We ran derived from harmonic phonons (r²SCAN+U, with PBEsol+U's Born charges) on rhombohedral LaCrF<sub>6</sub> [R-3, no. 148] and found that its volumetric specific heat at 298 K from r2SCAN+U harmonic phonons is 2.91 MJ/(m³·K). We ran derived from harmonic phonons (r²SCAN+U, with PBE+U's Born charges) on 2H-CuFeO<sub>2</sub> and found that its volumetric specific heat at 298 K from r2SCAN+U harmonic phonons is 2.86 MJ/(m³·K). When orthorhombic Li<sub>3</sub>VF<sub>6</sub> [Pna2<sub>1</sub>, no. 33] is calculated with derived from harmonic phonons (r²SCAN+U, with PBEsol+U's Born charges), the volumetric specific heat at 298 K from r2SCAN+U harmonic phonons is 3.36 MJ/(m³·K). We ran r²SCAN+U on orthorhombic ScTiO<sub>3</sub> [Pnma, no. 62] and found that its volumetric specific heat at 298 K from r2SCAN+U harmonic phonons is 2.98 MJ/(m³·K). When orthorhombic Li<sub>2</sub>NiF<sub>4</sub> [Pbam, no. 55] is calculated with derived from harmonic phonons (r²SCAN+U, with PBE+U's Born charges), the volumetric specific heat at 298 K from r2SCAN+U harmonic phonons is 3.48 MJ/(m³·K). When O3-type KCrO<sub>2</sub> is calculated with derived from harmonic phonons (r²SCAN+U, with PBE+U's Born charges), the volumetric specific heat at 298 K from r2SCAN+U harmonic phonons is 2.71 MJ/(m³·K). When α-Fe2O3 [R-3c] is calculated with derived from harmonic phonons (r²SCAN+U, with PBEsol+U's Born charges), the volumetric specific heat at 298 K from r2SCAN+U harmonic phonons is 3.13 MJ/(m³·K). We ran derived from harmonic phonons (r²SCAN+U, with PBEsol+U's Born charges) on rutile MnF<sub>2</sub> and found that its volumetric specific heat at 298 K from r2SCAN+U harmonic phonons is 2.76 MJ/(m³·K). When rhombohedral MgMoF<sub>6</sub> [R-3, no. 148] is calculated with derived from harmonic phonons (r²SCAN+U, with PBE+U's Born charges), the volumetric specific heat at 298 K from r2SCAN+U harmonic phonons is 2.58 MJ/(m³·K). When trigonal CoAs<sub>2</sub>O<sub>6</sub> [P-31m, no. 162] is calculated with derived from harmonic phonons (r²SCAN+U, with PBE+U's Born charges), the volumetric specific heat at 298 K from r2SCAN+U harmonic phonons is 2.84 MJ/(m³·K). When triclinic Li<sub>4</sub>MoO<sub>5</sub> [P-1, no. 2] is calculated with r²SCAN+U, the volumetric specific heat at 298 K from r2SCAN+U harmonic phonons is 3.48 MJ/(m³·K). We ran derived from harmonic phonons (r²SCAN+U, with PBEsol+U's Born charges) on rhombohedral ZnFe<sub>6</sub>O<sub>7</sub> [R-3, no. 148] and found that its volumetric specific heat at 298 K from r2SCAN+U harmonic phonons is 3.41 MJ/(m³·K). When monoclinic LiNiO<sub>2</sub> [P2<sub>1</sub>/c, no. 14] is calculated with derived from harmonic phonons (r²SCAN+U, with PBEsol+U's Born charges), the volumetric specific heat at 298 K from r2SCAN+U harmonic phonons is 3.69 MJ/(m³·K). We ran derived from harmonic phonons (r²SCAN+U, with PBEsol+U's Born charges) on monoclinic Li<sub>6</sub>NiCo<sub>2</sub>O<sub>6</sub>F<sub>3</sub> [C2/m, no. 12] and found that its volumetric specific heat at 298 K from r2SCAN+U harmonic phonons is 3.84 MJ/(m³·K). We ran derived from harmonic phonons (r²SCAN+U, with PBEsol+U's Born charges) on monoclinic Ni<sub>3</sub>FeO<sub>4</sub> [C2/m, no. 12] and found that its volumetric specific heat at 298 K from r2SCAN+U harmonic phonons is 3.59 MJ/(m³·K). We ran derived from harmonic phonons (r²SCAN+U, with PBEsol+U's Born charges) on monoclinic Li<sub>10</sub>Ni<sub>2</sub>Mn<sub>3</sub>O<sub>15</sub> [C2/m, no. 12] and found that its volumetric specific heat at 298 K from r2SCAN+U harmonic phonons is 3.63 MJ/(m³·K). We ran derived from harmonic phonons (r²SCAN+U, with PBEsol+U's Born charges) on Li2CrO3 [C2/c] and found that its volumetric specific heat at 298 K from r2SCAN+U harmonic phonons is 2.99 MJ/(m³·K). When rhombohedral NiMnO<sub>2</sub> [R-3m, no. 166] is calculated with derived from harmonic phonons (r²SCAN+U, with PBE+U's Born charges), the volumetric specific heat at 298 K from r2SCAN+U harmonic phonons is 3.45 MJ/(m³·K). We ran derived from harmonic phonons (r²SCAN+U, with PBEsol+U's Born charges) on tetragonal LiVO<sub>2</sub> [I4<sub>1</sub>/amd, no. 141] and found that its volumetric specific heat at 298 K from r2SCAN+U harmonic phonons is 3.48 MJ/(m³·K). We ran derived from harmonic phonons (r²SCAN+U, with PBEsol+U's Born charges) on rhombohedral Li<sub>3</sub>CrO<sub>2</sub>F<sub>2</sub> [R-3m, no. 166] and found that its volumetric specific heat at 298 K from r2SCAN+U harmonic phonons is 3.79 MJ/(m³·K). We ran derived from harmonic phonons (r²SCAN+U, with PBEsol+U's Born charges) on rutile-type FeF<sub>2</sub> and found that its volumetric specific heat at 298 K from r2SCAN+U harmonic phonons is 2.92 MJ/(m³·K).